Simulation summary

Na₂B₃N₃S (P321, No. 150) | HSE06 | calculated energy band gap 3.17 eV
ZnAl2O4 spinel (Fd-3m) | r²SCAN | calculated energy band gap 4.77 eV
RaAuSb (P6₃/mmc, No. 194) | HSE06 | calculated energy band gap 0.00 eV
RaO (P6₃/mmc, No. 194) | r²SCAN | calculated energy band gap 2.61 eV
UO2(O2) (I4/mmm) | HSE06 | calculated energy band gap 1.80 eV
LuCo2SiC (Cmcm) | r²SCAN | calculated energy band gap 0.00 eV
ZrMo2O8 (P-3m1) | r²SCAN | calculated energy band gap 3.62 eV
BiCu₃S₃ (R3m, No. 160) | r²SCAN | calculated energy band gap 0.00 eV; vs measured: BiCu3S3 (P212121): optical gap 1.4 eV (direct forbidden Tauc fit, optical absorption)